Calculated properties

Mg14ZnO15 in I4/m by r2SCAN meta-GGA → energy of formation -2.88 eV/atom
Ba16Cu7ThHfTe7O48 in P4/mmm by r2SCAN+U → energy of formation -2.29 eV/atom
ZnP3Br2 in I-42d by r2SCAN meta-GGA → energy of formation -0.45 eV/atom
CsTlZrF8 in C2/c by HSE06 hybrid DFT → energy of formation -2.99 eV/atom
TaAlB4 in P6/mmm by r2SCAN meta-GGA → energy of formation -0.38 eV/atom
AgFe2F7 in P-1 by r2SCAN meta-GGA → energy of formation -2.31 eV/atom
CaBeAlPN4 in P3_1 by r2SCAN meta-GGA → energy of formation -1.27 eV/atom
Cs3Pt4Sn2 in Fmm2 by r2SCAN+rVV10 → energy of formation -0.31 eV/atom
Co7GeN in F-43m by r2SCAN meta-GGA → energy of formation 0.07 eV/atom
Sc5As4Se in Immm by r2SCAN meta-GGA → energy of formation -1.68 eV/atom
CH in P-3m1 by r2SCAN+D4 → energy of formation -0.11 eV/atom
Ca2AuN in R-3m by r2SCAN meta-GGA → energy of formation -0.91 eV/atom
Pa2GeO6 in P-1 by r2SCAN meta-GGA → energy of formation -3.21 eV/atom
BiCuO2 in P2_1/m by HSE06 hybrid DFT → energy of formation -0.87 eV/atom
Sb2As2OSe2S3 in P-1 by r2SCAN+D4 → energy of formation -0.39 eV/atom
PdZr2S4 in C2/m by r2SCAN meta-GGA → energy of formation -1.55 eV/atom